Compound; Space group; System; Functional; Remark; Result
VBr2I; Cmcm; neutral V vacancy, 32-atom cell; r²SCAN+D3(BJ); -; "mean outward shift of the defect site's first shell of neighbours 0.046 Å; largest shift of a host atom 0.336 Å"
CaZn2P2; No. 164; neutral point defect Ca_Zn, 30-atom supercell, referenced to the pure elements; GGA-PBEsol; -; formation energy -0.19 eV
Mg3Cd2ZnTe6; P-4m2; neutral Zn-on-Mg antisite (site 2 of 2), 48-atom cell; r²SCAN; -; "calculated widest gap near the Fermi level 1.929 eV; calculated gap between filled and empty levels 1.929 eV"
Mg2Zn3Se4Te(11-20) slab; No. 160; t_film = 4.1 Å; HSEsol+SOC; doubtful: it includes the strain energy of another functional's geometry; surface energy 0.30 J/m2
Hf6FeAs2; P-62m; -; GGA-PBEsol; -; formation energy -0.68 eV/atom
Ti4Fe2PdPtSb4; No. 82; -; r²SCAN; doubtful; electron effective mass 1.99 m_e
NaSrBi; No. 189; -; HSE; -; "lattice constant a 8.393 Å; lattice constant c 4.952 Å; density 5.270 g/cm³; mean distance to the nearest neighbour 3.312 Å; shortest distance between two atoms 3.196 Å"
CoOsF6; No. 148; point defect Cr_Co, sublattice concentration 1/4; GGA-PBEsol; doubtful: two programs disagree under PBEsol; "net spin moment of the cell 19 μB; largest spin moment on one atom 2.591 μB"
Be8Se7O; No. 156; -; GGA-PBEsol; -; electron effective mass 0.36 m_e
TiNb2V(110) slab; No. 216; t_film = 9.0 Å; GGA-PBEsol; -; work function 4.53 eV
Pb2Sn2S3Se; P4mm; neutral Se-on-S antisite (site 1 of 3), 32-atom cell; r²SCAN; doubtful: the cells may differ in a second way, such as a distortion that only some of them made, so their differences needn't come from the stated change; calculated widest gap near the Fermi level 0.236 eV
NbFeCo4; No. 216; neutral point defect Fe_Nb, supercell of 24 atoms; r²SCAN; -; "density of states within about 0.4 eV of the Fermi level 1.012 states/eV per atom; spin polarisation near the Fermi level -56.86 %; net spin moment of the cell 40.04 μB; largest spin moment on one atom 3.194 μB"
Ra2PdO3(001) slab; No. 71; t_film = 20.2 Å; HSE; -; ionization potential 2.85 eV
Rh8CoNi; No. 10; -; HSE; -; calculated band gap 0.00 eV
MoNi5; P-62m; -; GGA-PBEsol; -; volume 11.1 Å³/atom
La7RuPt4; No. 8; neutral point defect Pt_La (site 6 of 7), 36-atom supercell, referenced to the pure elements; GGA-PBEsol; -; formation energy 1.34 eV